First-principles data

harmonic transition-state theory on RPBE//rev-vdW-DF2 predicts that the reaction Mo(PhEt)2* → Mo(cyclo[C(CHCH3)CHCHCHCHCH])(PhEt)* + H* on Mo(321) precovered with 0.6 PhEt per nm² (1.67 nm² cell, PhEt: ethylbenzene) (remark: any barrier to entering the layer is left out; may be too fast, as any rise to the separated fragments isn't counted) has a log10 of the reactive sticking probability at 300 °C, assuming no blocking by the layer of 0.0.